Simulation summary

[r²SCAN] Ca2RhH7 in R-3m, no. 166: density = 2.27 g/cm³, cohesive energy = 3.16 eV/atom
[r2SCAN+rVV10] Pb5O3(CO3)2 in P21/c, no. 14: density = 7.13 g/cm³, energy above competing phases = 31 meV/atom, cohesive energy = 4.95 eV/atom
[r2SCAN+D4] antimony oxybromide in Pnma, no. 62: density = 4.85 g/cm³, energy above competing phases = 21 meV/atom
[r²SCAN] MoSe2S2 in R-3, no. 148: density = 4.34 g/cm³, energy above competing phases = 368 meV/atom, cohesive energy = 3.54 eV/atom, states at Fermi level = 0.26 per eV per atom
[r2SCAN+rVV10] In9Ta4F24 in P-3, no. 147, spin-restricted: density = 5.37 g/cm³, cohesive energy = 4.78 eV/atom, states at Fermi level = 0.085 per eV per atom
[HSE06] BaTl in Pm-3m, no. 221: density = 7.20 g/cm³
[r2SCAN+rVV10] Y2GeCl2 in R-3m: density = 4.06 g/cm³, energy above competing phases = -39 meV/atom, cohesive energy = 5.03 eV/atom
[r2SCAN+D4] Hg2CdBr2F4 in P-3m1, no. 164: density = 6.46 g/cm³, energy above competing phases = 87 meV/atom
[r²SCAN] rutile zinc difluoride: density = 4.96 g/cm³, energy above competing phases = -2559 meV/atom, cohesive energy = 3.67 eV/atom; vs measured: density = 4.84 g/cm³ (tetragonal), cohesive energy = 3.63 eV per atom (heats of formation)
[r²SCAN] SrHf3S6 in C2/m: density = 5.61 g/cm³, energy above competing phases = -7 meV/atom, cohesive energy = 5.81 eV/atom, states at Fermi level = 0.34 per eV per atom
[r²SCAN] LuMnSb in R3m: density = 8.60 g/cm³, cohesive energy = 3.65 eV/atom, states at Fermi level = 0.678 per eV per atom
[r²SCAN] CsVB2O6 in Cc, no. 9: density = 3.45 g/cm³, energy above competing phases = 31 meV/atom, cohesive energy = 6.00 eV/atom
[r2SCAN+rVV10] lutetium monotelluride in P-6m2, no. 187: density = 9.23 g/cm³, cohesive energy = 4.87 eV/atom, states at Fermi level = 0.38 per eV per atom
[r²SCAN] rock-salt AgCl in Fm-3m: density = 5.58 g/cm³, energy above competing phases = -51 meV/atom, cohesive energy = 2.73 eV/atom; vs measured: density = 5.56 g/cm³ (cerargyrite, given as specific gravity), cohesive energy = 127.2 kcal/mol (298 K)
[r²SCAN] ScZr2S4 in Cmmm: density = 4.27 g/cm³, energy above competing phases = 53 meV/atom, cohesive energy = 5.82 eV/atom, states at Fermi level = 0.43 per eV per atom
[r²SCAN] Sr2Pb in Pnma, no. 62: density = 5.41 g/cm³, energy above competing phases = -77 meV/atom, cohesive energy = 2.85 eV/atom
[r2SCAN+rVV10] Zn2AlAsSe2 in P3m1, no. 156: density = 4.80 g/cm³, cohesive energy = 3.35 eV/atom
[r2SCAN+rVV10] RbBiS2 in R-3m: density = 5.25 g/cm³, energy above competing phases = -54 meV/atom, cohesive energy = 3.32 eV/atom
[r²SCAN] La4Ti3O12 in R-3, no. 148: density = 6.32 g/cm³, energy above competing phases = 9 meV/atom, cohesive energy = 7.01 eV/atom
[r²SCAN] zinc-blende gallium antimonide: density = 5.52 g/cm³, energy above competing phases = -235 meV/atom, cohesive energy = 2.93 eV/atom; vs measured: density = 5610 kg/m³ (zincblende, 298 K), cohesive energy = 138.9 kcal/mol (atomization energy per formula unit)
[r²SCAN] SrVO3F in Pnma: density = 4.45 g/cm³, energy above competing phases = 17 meV/atom, cohesive energy = 5.81 eV/atom
[r²SCAN] RaAuH2 in Cmcm, no. 63: density = 9.16 g/cm³, energy above competing phases = 101 meV/atom, cohesive energy = 2.77 eV/atom, states at Fermi level = 0.10 per eV per atom
[r²SCAN] lithium perrhenate in I41/a, no. 88: density = 5.55 g/cm³, energy above competing phases = 69 meV/atom, cohesive energy = 5.34 eV/atom; vs measured: LiReO4 (phase not stated): density = 4.61 g/cm³
[vdW-DF-cx] SnGeO3 in R-3: density = 5.38 g/cm³